Simulation summary

| crystal | system | theory | remark | energy of the transition state less that on the clean surface, both relative to the gas [eV] |
|---|---|---|---|---|
| the reaction Ru(chd)(CO)3* → Ru(CO)3* + chd* on Ru(0001) precovered with 3.8 CO per nm² | 1.59 nm² cell, chd: 1,3-cyclohexadiene | rev-vdW-DF2 | this method missed its lab check on clean surfaces' barriers; only an estimate, as no saddle converged; the clean surface's value is doubtful | 0.05 |